| crystal | symmetry | functional | result |
|---|---|---|---|
| BaY₄Si₅O₁₇ | P2₁/m | DFT (r2SCAN) | elastic constant C46 18.2 GPa |
| Pd₃Zn₅ | Cmmm | DFT (r2SCAN) | elastic constant C44 44.9 GPa; elastic constant C55 57.1 GPa; elastic constant C66 78.7 GPa |